{"compound": "gaseous NiCl2(NH3)⁻", "system": "doublet, anion of: amminedichloronickel", "method": "ωB97X-D3(BJ)", "distance from the Ni centre to the nearest ligand Cl atom [Å]": 2.237, "longest center-to-ligand Ni–Cl distance [Å]": 2.256, "Ni-N internuclear distance [Å]": 2.095, "angle between two Ni–Cl bonds [°]": 162, "θ_min(Cl–Ni–N) [°]": 95, "widest angle at nickel between Ni–Cl and Ni–N bonds [°]": 102}